We ran TM on Sn₃SbBi₃ (space group P1̄, #2) (remark: doubtful: it includes the strain energy of another functional's geometry) and found that its E_f is 0.0 eV/atom.

When the neutral N vacancy (site 2 of 4) in Zr₄NbCN₄ (space group R3m, #160) (30-site supercell) is calculated with r2SCAN meta-GGA, the DOS near E_F (about ±0.4 eV) is 0.349 states/eV per atom.

When Al₂V₂O₇ (space group C2/c, #15) is calculated with HSE06 hybrid DFT, the computed E_g is 2.4 eV.

We ran DFT-LDA on the (112̄0) face of Ba₂NH (barium nitride hydride) (space group P3̄m1, #164) (5.8 Å thin film) and found that its valence band maximum below the vacuum level is 2.3 eV.

When a neutral Cs vacancy in CsCl2 (space group P-1) (30-atom cell) is calculated with DFT (PBEsol), the net spin magnetization integrated over the cell is 1 μB and the maximum atom-resolved spin moment is 0.265 μB.

When neutral antisite N on the S sublattice in NiC₂N₂S₂ (space group C2/m, #12) (42-site supercell) is calculated with r²SCAN+rVV10, the net spin magnetization integrated over the cell is 11 μB and the maximum atom-resolved spin moment is 1.492 μB.

When a neutral C vacancy in Si4C (space group C2) (40-atom cell) is calculated with rMS-RPBEl, the computed energy gap between occupied and unoccupied states is 0.066 eV.

We ran MACE-MPA-0 (machine-learned potential) on ZrRh₃Ge₂ (space group P6₃/mmc, #194) and found that its E_f is -0.8 eV/atom.

When SiGe₁₇C₂ (space group Cm, #8) (middle pair) is calculated with r2SCAN meta-GGA, the minimum distance between the two silicon atoms is 3.277 Å.

When substitutional Sb on the Sn site in PtPd₉Sn₂ (space group P4/mmm, #123) (substitution level 1/8) is calculated with DFT (PBEsol), the energy of substitution is 0.4 eV.

We ran HSE06+D3 on LiZnCl₃ (space group C2/m, #12) and found that its computed E_g is 5.9 eV.

When CsMnInCl₆ (space group P312, #149) is calculated with r²SCAN+rVV10 (remark: doubtful: it includes the strain energy of another functional's geometry), the E_f is -1.8 eV/atom.

We ran DFT-LDA on Pb₅SSe₃Te(010) surface (space group Cm, #8) (6.5 Å thin film) (remark: doubtful: it includes the strain energy of another functional's geometry) and found that its E_surf is 0.5 J/m².

We ran r²SCAN+rVV10 on substitutional Cl on the S site (next to 1 Sn and 2 Ti) in a sheet of Hf₂Ti₂SnS₁₀ (substitution level 1/30) and found that its WF is 5.6 eV.

We ran r2SCAN meta-GGA on substitutional Zn on the Ga site in ScAg₂GaS₄ (space group I4̄, #82) (substitution level 1/5) and found that its unit-cell edge length a is 5.744 Å, its c-axis lattice parameter is 11.07 Å, its average bond length at the dopant site (4 nearest neighbors) is 2.327 Å and its change in cell volume per atom is -0.089 %.

When K₂Pb₂Ge₂O₇(101̄0) surface (space group P3̄, #147) (15.0 Å thin film) is calculated with HSE06 hybrid DFT, the E_surf is 0.6 J/m².

We ran vdW-DF-cx on Au₆GeBi₂ (space group P3̄m1, #164) (remark: doubtful: it includes the strain energy of another functional's geometry) and found that its E_f is 0.0 eV/atom.

We ran MACE-MPA-0 (machine-learned potential) on substitutional Au on the Pt site (site 1 of 4) in Pt₉Zn₂Sn (space group P4/mmm, #123) (substitution level 1/18) and found that its energy of substitution is 0.5 eV.

We ran DFT (PBEsol) on the neutral Ga vacancy in La₂PtGa (space group P2₁/m, #11) (32-site supercell, all Δμ = 0 relative to the elemental phases) and found that its ΔE_f is 1.3 eV.

When a neutral Sn interstitial in TiSnSe₂Te₂ (space group P2/m, #10) (24-site supercell, all Δμ = 0 relative to the elemental phases) is calculated with OFR2 (remark: doubtful: it includes the strain energy of another functional's geometry), the ΔE_f is 0.0 eV.

We ran HSE06 hybrid DFT on MgCd₄Se₂Te₃(112̄0) surface (space group R3m, #160) (8.9 Å thin film) and found that its computed minimum direct band gap is 2.280 eV.

We ran DFT-LDA on the (110) surface of V4MoIr5 (space group P4/mmm) (5.8 Å film) and found that its WF is 4.7 eV.

When Sr2Ca2In2N (space group I41/amd) is calculated with r²SCAN+D3(BJ)-ATM, the computed E_g is 0.0 eV.

We ran DFT (PBEsol) on FrPbCO3F (space group P-6m2) and found that its computed minimum direct band gap is 3.543 eV.